1. double perovskite NaCa2IO6, negative charge carriers (e⁻): r²SCAN + spin-orbit coupling Seebeck coefficient α for a doping density of 1e+18/cm³ at 900 K -601 uV/K, Seebeck coefficient α for a doping density of 1e+19/cm³ at 900 K -403 uV/K, Seebeck coefficient α for a doping density of 1e+20/cm³ at 900 K -214 uV/K, Seebeck coefficient α for a doping density of 1e+21/cm³ at 900 K -71 uV/K
2. chalcopyrite InGaP2 (I-42d, no. 122), negative charge carriers (e⁻): HSE06 + spin-orbit coupling Seebeck coefficient α for a doping density of 1e+18/cm³ at 900 K -471 uV/K, Seebeck coefficient α for a doping density of 1e+19/cm³ at 900 K -303 uV/K, Seebeck coefficient α for a doping density of 1e+20/cm³ at 900 K -225 uV/K